Simulation summary

anisotropic Eliashberg theory in r2SCAN predicts that V$_4$C$_3$ in Cmmm (spin-orbit: if heavy) has a T$_c$ (anisotropic Eliashberg, r2SCAN, any SOC correction included) of 3.1 K.

anisotropic Eliashberg theory in r2SCAN predicts that Sc$_3$O$_2$S$_2$ in R-3m (spin-orbit: if heavy) has a T$_c$ (anisotropic Eliashberg, r2SCAN, any SOC correction included) of 27.6 K.

anisotropic Eliashberg theory in r2SCAN gives TcRu$_5$B$_{12}$ in P-62m (spin-orbit: if heavy) a T$_c$ (anisotropic Eliashberg, r2SCAN, any SOC correction included) of 0.1 K.

anisotropic Eliashberg theory in r2SCAN gives Ca$_2$BeSi$_3$ in P6/mmm (spin-orbit: if heavy) a T$_c$ (anisotropic Eliashberg, r2SCAN, any SOC correction included) of 2.1 K.

anisotropic Eliashberg theory in r2SCAN predicts that LiB$_{12}$ in I-42m (spin-orbit: if heavy) has a T$_c$ (anisotropic Eliashberg, r2SCAN, any SOC correction included) of 53.7 K.

anisotropic Eliashberg theory in r2SCAN predicts that CoNi$_4$Zn$_2$Si$_8$ in I-4m2 (spin-orbit: if heavy) has a T$_c$ (anisotropic Eliashberg, r2SCAN, any SOC correction included) of 0.4 K.

anisotropic Eliashberg theory in r2SCAN predicts that RuCu7H6 in Fm-3m (spin-orbit: if heavy) has a T$_c$ (anisotropic Eliashberg, r2SCAN, any SOC correction included) of 8.4 K.

anisotropic Eliashberg theory in r2SCAN predicts that LiNi4H5 in I4/m (spin-orbit: if heavy) has a T$_c$ (anisotropic Eliashberg, r2SCAN, any SOC correction included) of 2.7 K.